DFT results

| Formula | System | Theory | Remark | Result |
|---|---|---|---|---|
| an O vacancy with added Cl near the interface of amorphous HfO2 on amorphous InGaZnO4 | 5.7 Å into the amorphous HfO2 from interface 1 | HSE06 | one site in one model; a lower structure may be missing; the defect moves or rebonds away from this site; includes a wider rearrangement of the stack; not checked against measurements | chlorine binding energy (positive when bound, relative to the free atom) for a charge-conserving reaction at q = +2 0.69 eV |
| an N dangling bond (backed by three Ga) with added Cl near the interface of Si3N4 on the polar faces of Al0.25Ga0.75N | 1.0 Å into the Al0.25Ga0.75N from interface 2, the N face, (000-1), of Al0.25Ga0.75N against Si3N4 | HISS | one site in one model; the site was built around H, so may be tight; a lower structure may be missing; the passivant also bonds to other atoms; not checked against measurements | chlorine binding energy (positive when bound, relative to the free atom) for a charge-conserving reaction at q = 0 0.26 eV; Cl BE w.r.t. isolated atom (Fermi level at Al<sub>0.25</sub>Ga<sub>0.75</sub>N VB maximum, positive = bound) 3.10 eV; binding energy relative to an isolated Cl atom with the Fermi level at midgap of Al<sub>0.25</sub>Ga<sub>0.75</sub>N (positive = bound) -0.03 eV |